DFT results

- unsupported 10-cation-layer slab model of the rutile (P42/mnm) TiO2 (001) surface, double-sided adsorption, 2 H2O per side per (2×2) cell of 84 Å²: r²SCAN+rVV10 (remark: not checked against measurements) surface stress along the 9.17 Å cell edge (tensile positive) -0.08 N/m, tension-positive surface stress at right angles to the cell's 9.17 Å side -0.09 N/m, absolute shear surface stress along the 9.17 Å lattice vector 0.11 N/m